When a two-atom system of uncharged Br and Ir in free space (lowest electronic state identified) is calculated with scalar-relativistic r2SCAN, the energy of the HOMO with the atoms 0.8 Å apart is -5.87 eV, the energy of the HOMO with the atoms 0.9 Å apart is -5.77 eV, the energy of the HOMO with the atoms 1 Å apart is -4.96 eV, the energy of the HOMO with the atoms 1.1 Å apart is -5.46 eV, the energy of the HOMO with the atoms 1.2 Å apart is -5.26 eV and the energy of the HOMO with the atoms 1.3 Å apart is -5.17 eV. When the Cu<sub>Hf</sub> defect in t-HfO<sub>2</sub> is calculated with HSE06 (remark: this charge state isn't settled), the shortest Cu–O separation, defect charge -3 is 2.18 Å and the Cu displacement from the ideal lattice site, charge state -3 is 0.06 Å. When the Ni<sub>Al</sub> defect in AlNi in Pm-3m is calculated with RPBE + defect scattering theory (remark: not checked against measurements), the specific residual resistivity (dilute limit) is 3.66 μΩ cm per at.%. We ran LAK on r2SCAN geometries on an In atom (neighbours O at 2.14, 2.14, 2.19, 2.19, 2.20 and 2.31 Å; nearest metal Zn at 3.03 Å; 4.34 Å from the defect) at an O vacancy (charge +1; the missing O was bonded to 3 In; nearest metals In at 1.8 Å, In at 2.3 Å, In at 3.4 Å, In at 3.6 Å and In at 3.7 Å) in a-InZnO (In:Zn = 2:1) (remark: not checked against measurements; a learned potential made the glass; it may ionize in a larger cell; the isotropic part lacks core polarization; this form is never the stable one in HSE06) and found that its isotropic hyperfine parameter a for In-115 is 86.0 MHz, its smallest-magnitude principal value of the ¹¹⁵In hyperfine tensor is 83.0 MHz, its middle eigenvalue of the In-115 hyperfine matrix (ordered by magnitude) is 83.0 MHz and its A<sub>max</sub>(¹¹⁵In) (hyperfine principal value of largest magnitude) is 92.0 MHz. When the dissociation of Al(N(CH<sub>3</sub>)<sub>2</sub>)F<sub>2</sub>* into AlF<sub>2</sub>* and N(CH<sub>3</sub>)<sub>2</sub>* on Al-terminated Al<sub>3</sub>Ta(110) is calculated with r2SCAN+rVV10//rev-vdW-DF2 (remark: this method puts whole depositions too far uphill), the ΔE<sub>rxn</sub> (species adsorbed separately) is 0.83 eV. When Nb randomly substituted for Al in NbAl<sub>3</sub> in I4/mmm (tetragonal D022, Al-site defect fraction 8%, equivalent to 6.2 in every 100 lattice sites) is calculated with PBEsol, the crystal density is 4.93 g/cm³ and the ΔV/V<sub>0</sub> vs. the defect-free crystal with equal site count (uncertainty ≥ 0.5 percentage points) is 2.3 %. We ran optB88-vdW//rev-vdW-DF2 on CH<sub>2</sub>CHCH<sub>2</sub> on O/Mo(110) at an O precoverage of 10.7 atoms/nm² (surface cell area 1.12 nm²) (remark: the same calculation in rev-vdW-DF2 missed its lab check on clean surfaces; the layer rearranges into a higher form than its reference, and a lower one may exist; the layer has a lower arrangement that the search missed) and found that its formation energy with CH<sub>4</sub>(g) and H<sub>2</sub>(g) as reference states is 1.90 eV and its change in E<sub>ads</sub> with respect to the pristine surface (positive = less strongly bound) is 0.66 eV. When a free-standing (110) slab, 2.29 nm thick, of Rh in Fm-3m (17 monolayers) is calculated with r2SCAN (remark: magnetic here, unlike the bulk, perhaps spuriously; functionals differ widely on its moments), the electronic density of states at the Fermi energy, N(E<sub>F</sub>) is 1.29 states/(eV atom).